Calculations on an adsorbed Co monomer on a pseudomorphic Pd double layer on Mo(110) with r²SCAN+rVV10 (remark: probably depends on the cell's size; the added element's arrangement is assumed) yield a shortest adatom–Pd bond length at the global-minimum site of 2.40 Å, a height above the topmost atom of the clean surface at the most stable adsorption site of 1.46 Å, a Bader charge in the most favourable adsorption site of 0.53 e and a Hirshfeld spin moment (absolute value) of the adsorbed atom at its global-minimum adsorption site of 2.46 μ_B.